Computed values

We ran PBEsol (partly with r²SCAN force constants) + T-matrix and Boltzmann transport on Co<sub>C</sub> in 4H-SiC (4H polytype, quasi-cubic (k) C site, charge -1, Co relaxed off the site, like an interstitial beside a vacancy, no free-carrier scattering, 1e20 defects/cm³, averaged over directions) (remark: the same calculation in r2SCAN missed its lab check on dopants that give free carriers; the defect's scattering is probably a little low; from a small supercell, whose images affect the defect strongly) and found that its lattice thermal conductivity at 300 K (free paths limited by boundaries to 20 nm) is 20.6 W/(m K), its lattice thermal conductivity at 300 K (free paths limited by boundaries to 100 nm) is 37.1 W/(m K) and its lattice thermal conductivity at 300 K (free paths limited by boundaries to 1000 nm) is 59.4 W/(m K).